LaPd2RhSn3Y2 (space group Amm2, no. 38); GGA-PBEsol; reflectivity R(λ = 589 nm): 47.61 %; n(589 nm): 3.531; extinction coefficient at 589 nm: 2.535; n(193 nm): 1.136; extinction coefficient at 193 nm: 2.048
SrAl2PtO6 (space group R-3); HSE; reflectivity R(λ = 589 nm): 9.496 %; n(589 nm): 1.891; extinction coefficient at 589 nm: 0.000; n(193 nm): 2.556; extinction coefficient at 193 nm: 0.965
YPd5Se (yttrium palladium selenide) (space group P4/mmm, no. 123); LDA; reflectivity R(λ = 589 nm): 52.39 %; n(193 nm): 1.409; extinction coefficient at 193 nm: 1.841
Ge5S2SeTe2 (space group I4mm, no. 107); r²SCAN; reflectivity R(λ = 589 nm): 61.00 %; extinction coefficient at 589 nm: 4.005; n(193 nm): 1.113; extinction coefficient at 193 nm: 2.103
TiVCr2N4 (space group Pmmm), at 6 GPa; TASK; reflectivity R(λ = 589 nm): 48.47 %; n(589 nm): 1.976; extinction coefficient at 589 nm: 2.546; n(193 nm): 2.263; extinction coefficient at 193 nm: 1.593
SbSe3Te (space group P2_1/m, no. 11), at 6 GPa; OFR2; reflectivity R(λ = 589 nm): 58.62 %; n(589 nm): 4.649; extinction coefficient at 589 nm: 3.610; n(193 nm): 1.046; extinction coefficient at 193 nm: 1.625
β-HgS (space group F-43m, no. 216), +3.6% uniaxial strain along [110]; LDA; reflectivity R(λ = 589 nm): 30.90 %; n(589 nm): 3.187; extinction coefficient at 589 nm: 0.959; n(193 nm): 2.209; extinction coefficient at 193 nm: 1.339 [measured: unstrained HgS (F-43m): refractive index 3.37 (at 589 nm, cation coordination 4, mean if anisotropic)]
K3Mg2F7 (space group I4/mmm); HSE; reflectivity R(λ = 589 nm): 2.551 %; n(589 nm): 1.380; extinction coefficient at 589 nm: 0.000; n(193 nm): 1.432; extinction coefficient at 193 nm: 0.000
Cu2GeMnS4 (space group I-42m, no. 121); GGA-PBEsol; reflectivity R(λ = 589 nm): 33.72 %; n(589 nm): 3.387; extinction coefficient at 589 nm: 1.094; n(193 nm): 1.968; extinction coefficient at 193 nm: 1.629
PdPtCu2O4 (palladium platinum copper oxide) (space group P2/m, no. 10); GGA-PBEsol; reflectivity R(λ = 589 nm): 64.81 %; n(589 nm): 1.222; extinction coefficient at 589 nm: 2.991; n(193 nm): 1.008; extinction coefficient at 193 nm: 1.211
Cd3HgSe2Te2 (space group Amm2, no. 38); GGA-PBEsol; reflectivity R(λ = 589 nm): 31.68 %; n(589 nm): 3.284; extinction coefficient at 589 nm: 0.936; n(193 nm): 1.627; extinction coefficient at 193 nm: 2.221; onset energy of strong light absorption (abs. coeff. 10/μm): 1.764 eV
S2Se4Sn2W (space group P3m1, no. 156), at 3 GPa; rev-vdW-DF2; reflectivity R(λ = 589 nm): 35.64 %; n(589 nm): 3.681; extinction coefficient at 589 nm: 0.984; n(193 nm): 1.677; extinction coefficient at 193 nm: 2.458
Ba2YZrO6 (barium yttrium zirconium oxide) (space group C2/m, no. 12), +0.75% biaxial strain in the (010) plane; GGA-PBEsol; reflectivity R(λ = 589 nm): 7.367 %; n(589 nm): 1.742; extinction coefficient at 589 nm: 0.057; n(193 nm): 2.514; extinction coefficient at 193 nm: 1.084
GaAs5 (gallium arsenide) (space group Cc, no. 9), at 6 GPa; SOGGA; reflectivity R(λ = 589 nm): 73.63 %; n(589 nm): 3.030; extinction coefficient at 589 nm: 5.451; n(193 nm): 0.908; extinction coefficient at 193 nm: 2.390
Cu2CdSnS4 (copper cadmium tin sulfide) (space group Pmm2, no. 25), on the lattice of Cu2CdSnSe4; GGA-PBEsol; reflectivity R(λ = 589 nm): 20.52 %; n(589 nm): 2.343; extinction coefficient at 589 nm: 0.784; n(193 nm): 1.883; extinction coefficient at 193 nm: 1.699
InLaPd2 (space group R-3m); GGA-PBEsol; reflectivity R(λ = 589 nm): 46.77 %; n(589 nm): 2.117; extinction coefficient at 589 nm: 2.489; n(193 nm): 1.267; extinction coefficient at 193 nm: 1.799
Ca2SrCuO4 (calcium strontium copper oxide) (space group Cmmm, no. 65); GGA-PBEsol; reflectivity R(λ = 589 nm): 10.72 %; n(589 nm): 1.967; extinction coefficient at 589 nm: 0.093; n(193 nm): 2.026; extinction coefficient at 193 nm: 1.043
ScVCu4Ga2 (space group P4/mmm); GGA-PBEsol (remark: not the ground state); reflectivity R(λ = 589 nm): 59.90 %; n(589 nm): 3.087; extinction coefficient at 589 nm: 3.753; n(193 nm): 1.161; extinction coefficient at 193 nm: 2.468
MoCuAl2 (space group P4/mmm), +1.2% biaxial strain in the (100) plane; GGA-PBEsol; reflectivity R(λ = 589 nm): 46.83 %; n(589 nm): 3.320; extinction coefficient at 589 nm: 2.513; n(193 nm): 2.048; extinction coefficient at 193 nm: 2.476
Ti4Ru intermetallic (space group R-3m, no. 166); LDA; reflectivity R(λ = 589 nm): 58.99 %; n(589 nm): 3.945; extinction coefficient at 589 nm: 3.745; n(193 nm): 0.933; extinction coefficient at 193 nm: 2.318
As2B4InP3 (space group R3m, no. 160); r²SCAN; reflectivity R(λ = 589 nm): 30.09 %; n(589 nm): 2.602; extinction coefficient at 589 nm: 1.383; n(193 nm): 2.707; extinction coefficient at 193 nm: 2.780
Cd4Ga6O12S (space group I-43m); r²SCAN; reflectivity R(λ = 589 nm): 10.55 %; n(589 nm): 1.962; extinction coefficient at 589 nm: 0.000; n(193 nm): 1.694; extinction coefficient at 193 nm: 0.568
Sn3S (tin sulfide) (space group Pmm2, no. 25); GGA-PBEsol; reflectivity R(λ = 589 nm): 60.91 %; n(589 nm): 3.198; extinction coefficient at 589 nm: 3.886; n(193 nm): 0.867; extinction coefficient at 193 nm: 2.125
3R-NbS2 (space group R3m, no. 160), at 4 GPa; rev-vdW-DF2; reflectivity R(λ = 589 nm): 29.98 %; n(589 nm): 3.391; extinction coefficient at 589 nm: 0.302; n(193 nm): 1.759; extinction coefficient at 193 nm: 2.351